Calculated properties

- a-InZnO (In:Zn = 1:5), Zn atom (bonded to 4 O; 2.70 Å from the defect) at interstitial H (charge -1; as a hydroxyl; nearest metals Zn at 2.4 Å, Zn at 2.4 Å, Zn at 2.7 Å, Zn at 2.7 Å and Zn at 3.0 Å): HSE06 on r2SCAN geometries (remark: such values missed their lab check; a learned potential made the glass; it may ionize in a larger cell; metals trap two of the electrons, and in HSE06 such forms are almost never as stable as charge +1; includes a lasting rearrangement of the glass) C_Q(⁶⁷Zn) 25.8 MHz